Computed values

Crystal; Symmetry; Theory; Result
BiZr2Se6; C2/m; r2SCAN+rVV10; "unscreened plasma energy of free electrons 1.62 eV; least unscreened plasma energy over polarisations 0.78 eV; lowest plasmon 18.53 eV; sunlight absorbed by an opaque piece 65 %; daylight through a 10 nm film 36 %; width of hyperbolic range 0.00 eV"
Sc2MgAu4Al; R-3m; DFT (r2SCAN); "unscreened plasma energy of free electrons 5.02 eV; lowest plasmon 11.66 eV; plasmonic quality −ε1/ε2 at 633 nm 0.96; sunlight absorbed by an opaque piece 32 %; daylight through a 10 nm film 46 %; width of hyperbolic range 0.00 eV"
La5In2Ge; Pbam; DFT (r2SCAN); "unscreened plasma energy of free electrons 1.95 eV; least unscreened plasma energy over polarisations 1.55 eV; lowest plasmon 11.74 eV; plasmonic quality −ε1/ε2 at 633 nm 0.10; sunlight absorbed by an opaque piece 42 %; daylight through a 10 nm film 25 %"
La2Pt4ZnSb3; P-4m2; DFT (r2SCAN); "unscreened plasma energy of free electrons 3.96 eV; least unscreened plasma energy over polarisations 3.34 eV; lowest plasmon 13.07 eV; sunlight absorbed by an opaque piece 48 %; daylight through a 10 nm film 30 %; width of hyperbolic range 0.00 eV"
Ta3NbGa2B2; P3m1; DFT (r2SCAN); "unscreened plasma energy of free electrons 3.74 eV; lowest plasmon 20.32 eV; sunlight absorbed by an opaque piece 49 %; daylight through a 10 nm film 26 %; width of hyperbolic range 0.00 eV; mean interband ε2 from 800 to 2500 nm 26"
LaCu5Zn7; Imm2; DFT (r2SCAN); "unscreened plasma energy of free electrons 4.58 eV; least unscreened plasma energy over polarisations 4.24 eV; lowest plasmon 12.66 eV; plasmonic quality −ε1/ε2 at 633 nm 0.55; sunlight absorbed by an opaque piece 28 %; daylight through a 10 nm film 24 %"
K2IrBr6 (potassium hexabromoiridate); Fm-3m; r2SCAN+rVV10; "unscreened plasma energy of free electrons 1.54 eV; lowest plasmon 0.74 eV; interband onset 2.85 eV; width of clear window above plasmon 2.11 eV; sunlight absorbed by an opaque piece 86 %; daylight through a 10 nm film 93 %"
Cu2Ag3Au4; C2/m; DFT (r2SCAN); "unscreened plasma energy of free electrons 7.90 eV; least unscreened plasma energy over polarisations 7.38 eV; plasmonic quality −ε1/ε2 at 633 nm 3.1; sunlight absorbed by an opaque piece 19 %; daylight through a 10 nm film 50 %; width of hyperbolic range 0.00 eV"
U2Os2Zn; Immm; DFT (r2SCAN); "unscreened plasma energy of free electrons 3.23 eV; least unscreened plasma energy over polarisations 2.87 eV; lowest plasmon 15.22 eV; sunlight absorbed by an opaque piece 41 %; daylight through a 10 nm film 16 %; width of hyperbolic range 0.00 eV"
Sc4As3Te; P6_3/mmc; DFT (r2SCAN); "unscreened plasma energy of free electrons 2.58 eV; least unscreened plasma energy over polarisations 0.58 eV; lowest plasmon 17.15 eV; interband onset 0.37 eV; sunlight absorbed by an opaque piece 60 %; daylight through a 10 nm film 37 %"
LaAu2In; P6_3/mmc; DFT (r2SCAN); "unscreened plasma energy of free electrons 4.80 eV; least unscreened plasma energy over polarisations 4.30 eV; lowest plasmon 11.59 eV; plasmonic quality −ε1/ε2 at 633 nm 0.35; sunlight absorbed by an opaque piece 38 %; daylight through a 10 nm film 40 %"
La2In3Sn3; Pmmm; DFT (r2SCAN); "unscreened plasma energy of free electrons 5.59 eV; least unscreened plasma energy over polarisations 5.38 eV; lowest plasmon 12.58 eV; plasmonic quality −ε1/ε2 at 633 nm 0.83; sunlight absorbed by an opaque piece 26 %; daylight through a 10 nm film 23 %"
ZrNi6Al; P4/mmm; DFT (r2SCAN); "unscreened plasma energy of free electrons 2.95 eV; least unscreened plasma energy over polarisations 2.73 eV; lowest plasmon 16.09 eV; plasmonic quality −ε1/ε2 at 633 nm 0.21; sunlight absorbed by an opaque piece 39 %; daylight through a 10 nm film 16 %"
Sc2Ni3Al; P63/mmc; DFT (r2SCAN); "unscreened plasma energy of free electrons 3.60 eV; least unscreened plasma energy over polarisations 3.06 eV; lowest plasmon 14.17 eV; plasmonic quality −ε1/ε2 at 633 nm 0.27; sunlight absorbed by an opaque piece 38 %; daylight through a 10 nm film 23 %"
Mg3RhAg; Cmcm; DFT (r2SCAN); "unscreened plasma energy of free electrons 5.76 eV; least unscreened plasma energy over polarisations 4.68 eV; lowest plasmon 10.98 eV; plasmonic quality −ε1/ε2 at 633 nm 0.67; sunlight absorbed by an opaque piece 31 %; daylight through a 10 nm film 37 %"
MgAg6Ga8; R-3; DFT (r2SCAN); "unscreened plasma energy of free electrons 5.52 eV; least unscreened plasma energy over polarisations 4.60 eV; lowest plasmon 11.48 eV; plasmonic quality −ε1/ε2 at 633 nm 0.72; sunlight absorbed by an opaque piece 23 %; daylight through a 10 nm film 14 %"
BiSn5Se6; C2/m; r2SCAN+rVV10; "unscreened plasma energy of free electrons 3.46 eV; least unscreened plasma energy over polarisations 2.65 eV; lowest plasmon 15.45 eV; sunlight absorbed by an opaque piece 40 %; daylight through a 10 nm film 9 %; width of hyperbolic range 0.00 eV"
NbPdCu4; F-43m; DFT (r2SCAN); "unscreened plasma energy of free electrons 3.78 eV; lowest plasmon 9.18 eV; sunlight absorbed by an opaque piece 40 %; daylight through a 10 nm film 20 %; mean interband ε2 from 800 to 2500 nm 47"
PtCu5Ga2; Pbam; DFT (r2SCAN); "unscreened plasma energy of free electrons 5.86 eV; least unscreened plasma energy over polarisations 5.68 eV; lowest plasmon 16.50 eV; plasmonic quality −ε1/ε2 at 633 nm 0.70; sunlight absorbed by an opaque piece 27 %; daylight through a 10 nm film 31 %"
CuGe2Se4; P-42m; r2SCAN+rVV10; "unscreened plasma energy of free electrons 3.41 eV; least unscreened plasma energy over polarisations 2.57 eV; lowest plasmon 1.07 eV; width of clear window above plasmon 0.00 eV; sunlight absorbed by an opaque piece 67 %; daylight through a 10 nm film 57 %"
Cu2Ag7; C2/m; DFT (r2SCAN); "unscreened plasma energy of free electrons 8.50 eV; least unscreened plasma energy over polarisations 8.28 eV; plasmonic quality −ε1/ε2 at 633 nm 7.4; sunlight absorbed by an opaque piece 12 %; daylight through a 10 nm film 57 %; width of hyperbolic range 0.00 eV"
Mg2NiCu5; P4/mmm; DFT (r2SCAN); "unscreened plasma energy of free electrons 6.99 eV; least unscreened plasma energy over polarisations 6.90 eV; lowest plasmon 10.39 eV; plasmonic quality −ε1/ε2 at 633 nm 1.3; sunlight absorbed by an opaque piece 25 %; daylight through a 10 nm film 35 %"
MgCu2Zn4; I4/mmm; DFT (r2SCAN); "unscreened plasma energy of free electrons 7.31 eV; least unscreened plasma energy over polarisations 6.05 eV; lowest plasmon 12.09 eV; plasmonic quality −ε1/ε2 at 633 nm 1.0; sunlight absorbed by an opaque piece 24 %; daylight through a 10 nm film 21 %"
Lu5Ir3; P6_3/mcm; DFT (r2SCAN); "unscreened plasma energy of free electrons 2.55 eV; lowest plasmon 14.13 eV; plasmonic quality −ε1/ε2 at 633 nm 0.16; sunlight absorbed by an opaque piece 42 %; daylight through a 10 nm film 24 %; width of hyperbolic range 0.00 eV"
Sr2FeAlO6; P4/mmm; r2SCAN+U; "unscreened plasma energy of free electrons 2.93 eV; least unscreened plasma energy over polarisations 1.82 eV; lowest plasmon 3.90 eV; width of clear window above plasmon 0.00 eV; sunlight absorbed by an opaque piece 67 %; daylight through a 10 nm film 64 %"
Sr5In4Al; P4/mmm; DFT (r2SCAN); "unscreened plasma energy of free electrons 5.46 eV; least unscreened plasma energy over polarisations 5.33 eV; lowest plasmon 10.08 eV; plasmonic quality −ε1/ε2 at 633 nm 0.77; sunlight absorbed by an opaque piece 34 %; daylight through a 10 nm film 35 %"
Rh2ZnAl; P4/mmm; DFT (r2SCAN); "unscreened plasma energy of free electrons 6.04 eV; least unscreened plasma energy over polarisations 5.73 eV; lowest plasmon 19.40 eV; plasmonic quality −ε1/ε2 at 633 nm 0.04; sunlight absorbed by an opaque piece 42 %; daylight through a 10 nm film 30 %"
Mg5IrPd4; P4/mmm; DFT (r2SCAN); "unscreened plasma energy of free electrons 5.49 eV; least unscreened plasma energy over polarisations 5.05 eV; lowest plasmon 15.18 eV; plasmonic quality −ε1/ε2 at 633 nm 0.91; sunlight absorbed by an opaque piece 30 %; daylight through a 10 nm film 36 %"
Ba3La3MgSe8; R-3m; r2SCAN+rVV10; "unscreened plasma energy of free electrons 2.05 eV; lowest plasmon 0.88 eV; width of clear window above plasmon 1.86 eV; sunlight absorbed by an opaque piece 80 %; daylight through a 10 nm film 90 %; width of hyperbolic range 0.00 eV"
FeAu5; P-62m; DFT (r2SCAN); "unscreened plasma energy of free electrons 6.66 eV; least unscreened plasma energy over polarisations 6.44 eV; plasmonic quality −ε1/ε2 at 633 nm 0.69; sunlight absorbed by an opaque piece 30 %; daylight through a 10 nm film 30 %; width of hyperbolic range 0.00 eV"
Rh2ZrGe; Cmcm; DFT (r2SCAN); "unscreened plasma energy of free electrons 3.83 eV; least unscreened plasma energy over polarisations 3.14 eV; lowest plasmon 17.76 eV; sunlight absorbed by an opaque piece 47 %; daylight through a 10 nm film 23 %; width of hyperbolic range 0.00 eV"
ScTiCu4Al2; P4/mmm; DFT (r2SCAN); "unscreened plasma energy of free electrons 4.33 eV; lowest plasmon 14.95 eV; plasmonic quality −ε1/ε2 at 633 nm 0.04; sunlight absorbed by an opaque piece 49 %; daylight through a 10 nm film 39 %; width of hyperbolic range 0.00 eV"